{"formula": "a-In–Ga–Zn–O with cation ratio In:Ga:Zn = 2:1:3", "case": "O atom (bonded to 2 In and 2 Zn at 1.90 to 2.21 Å), quenched, defect-free, sample ID 6", "xc": "r²SCAN with semicore states", "remark": "such values missed their lab check; a learned potential made the glass", "C_Q (e²qQ/h) of ¹⁷O [MHz]": 3.32}
{"formula": "amorphous oxide of In and Zn in the atomic ratio 2:1", "case": "O atom (bonded to 3 In and 1 Zn; 3.31 Å from the defect) at an O vacancy with one H 3.7 Å away (charge -1; as H on metal; the missing O was bonded to 1 In and 2 Zn; the metals nearest to the vacant site are Zn at 1.7 Å, In at 1.8 Å, Zn at 1.8 Å, Zn at 3.0 Å and In at 3.4 Å)", "xc": "LAK on r²SCAN geometries", "remark": "such values missed their lab check; a learned potential made the glass; it may ionize in a larger cell; metals trap two of the electrons, and in HSE06 such forms are almost never as stable as charge +1", "C_Q (e²qQ/h) of ¹⁷O [MHz]": 2.98}
{"formula": "amorphous oxide of In and Zn in the atomic ratio 5:1", "case": "O atom (bonded to 2 In and 2 Zn at 1.98 to 2.53 Å), quenched, defect-free, sample ID 6", "xc": "LAK on r²SCAN geometries", "remark": "such values missed their lab check; a learned potential made the glass", "C_Q (e²qQ/h) of ¹⁷O [MHz]": 2.21}
{"formula": "amorphous oxide of In and Zn in the atomic ratio 1:3", "case": "O atom (bonded to 2 In and 2 Zn; to 1 In and 3 Zn without the defect; 2.99 Å from the defect) at an O vacancy holding two H (charge +2; as one H on metal and a hydroxyl; the missing O was bonded to 4 Zn; nearest metals Zn at 1.9 Å, Zn at 1.9 Å, Zn at 2.1 Å, Zn at 3.2 Å and Zn at 3.4 Å)", "xc": "LAK on r²SCAN geometries", "remark": "such values missed their lab check; a learned potential made the glass; the sign means little, as η is near 1", "C_Q (e²qQ/h) of ¹⁷O [MHz]": -1.18}
{"formula": "a-In–Ga–Zn–O with cation ratio In:Ga:Zn = 1:3:6", "case": "O atom (bonded to 2 Ga and 1 Zn; 2.63 Å from the defect) at an O vacancy (charge 0; the missing O was bonded to 2 Ga and 1 Zn; nearest metals Ga at 1.5 Å, Ga at 1.6 Å, Zn at 2.4 Å, Ga at 3.3 Å and Zn at 3.5 Å)", "xc": "HSE06 on r²SCAN geometries", "remark": "such values missed their lab check; a learned potential made the glass", "C_Q (e²qQ/h) of ¹⁷O [MHz]": 5.58}
{"formula": "amorphous In-Ga-Zn oxide (In:Ga:Zn = 3:1:1)", "case": "O atom (bonded to 4 In; to 3 In without the defect; 3.55 Å from the defect) at interstitial H (charge -1; as a hydroxyl; nearest metals Zn at 2.5 Å, In at 2.6 Å, In at 2.6 Å, Ga at 2.6 Å and In at 2.9 Å)", "xc": "LAK on r²SCAN geometries", "remark": "such values missed their lab check; a learned potential made the glass; metals trap two of the electrons, and in HSE06 such forms are almost never as stable as charge +1; includes a lasting rearrangement of the glass", "C_Q (e²qQ/h) of ¹⁷O [MHz]": 4.11}
{"formula": "amorphous oxide of Ga and Zn in the atomic ratio 1:1", "case": "O atom (bonded to 1 Ga and 2 Zn; 1.69 Å from the defect) at interstitial H (charge +1; as a hydroxyl; nearest metals Zn at 2.2 Å, Zn at 2.5 Å, Ga at 2.7 Å, Zn at 2.7 Å and Ga at 2.8 Å)", "xc": "HSE06 on r²SCAN geometries", "remark": "such values missed their lab check; a learned potential made the glass; includes a lasting rearrangement of the glass", "C_Q (e²qQ/h) of ¹⁷O [MHz]": -4.46}
{"formula": "amorphous Ga2O3", "case": "O atom (bonded to 3 Ga; 2.76 Å from the defect) (the higher in coupling of 2 such) at an O vacancy holding one H (charge +1; as H on metal; the missing O was bonded to 3 Ga; nearest metals Ga at 1.9 Å, Ga at 2.2 Å, Ga at 2.6 Å, Ga at 2.7 Å and Ga at 2.9 Å)", "xc": "LAK on r²SCAN geometries", "remark": "such values missed their lab check; a learned potential made the glass", "C_Q (e²qQ/h) of ¹⁷O [MHz]": 4.90}
{"formula": "amorphous oxide of In and Ga in the atomic ratio 3:1", "case": "O atom (bonded to 3 In and 1 Ga; 2.67 Å from the defect) at an O vacancy holding one H (charge +1; as H on metal; the missing O was bonded to 3 In and 1 Ga; nearest metals In at 2.1 Å, In at 2.1 Å, Ga at 2.4 Å, In at 2.6 Å and In at 3.6 Å)", "xc": "LAK on r²SCAN geometries", "remark": "such values missed their lab check; a learned potential made the glass", "C_Q (e²qQ/h) of ¹⁷O [MHz]": 4.35}
{"formula": "amorphous InGaZnO4", "case": "O atom (neighbours Ga at 1.86 Å (which has 3 O), Ga at 1.88 Å (5 O), Zn at 1.92 Å (5 O); 2.76 Å from the defect) at an O vacancy holding one H (charge -1; as H on metal; the missing O was bonded to 1 In, 2 Ga and 1 Zn; nearest metals Ga at 1.5 Å, Zn at 1.7 Å, In at 2.4 Å, Ga at 2.5 Å and Ga at 2.9 Å)", "xc": "HSE06 on r²SCAN geometries", "remark": "such values missed their lab check; a learned potential made the glass; it may ionize in a larger cell; metals trap two of the electrons, and in HSE06 such forms are almost never as stable as charge +1", "C_Q (e²qQ/h) of ¹⁷O [MHz]": 5.07, "η (EFG)": 0.73}
{"formula": "a-In–Ga–Zn–O with cation ratio In:Ga:Zn = 1:4:1", "case": "O atom (bonded to 3 Ga at 1.87 to 2.14 Å), quenched, defect-free, sample ID 6", "xc": "LAK on r²SCAN geometries", "remark": "such values missed their lab check; a learned potential made the glass", "C_Q (e²qQ/h) of ¹⁷O [MHz]": 6.04}
{"formula": "amorphous oxide of Ga and Zn in the atomic ratio 1:5", "case": "O atom (bonded to 4 Zn; 3.04 Å from the defect) at an O vacancy (charge +2; the missing O was bonded to 4 Zn; nearest metals Zn at 1.6 Å, Zn at 1.9 Å, Zn at 2.2 Å, Zn at 2.5 Å and Zn at 3.1 Å)", "xc": "r²SCAN", "remark": "such values missed their lab check; a learned potential made the glass; includes a lasting rearrangement of the glass; the sign means little, as η is near 1", "C_Q (e²qQ/h) of ¹⁷O [MHz]": 1.60, "η (EFG)": 0.91}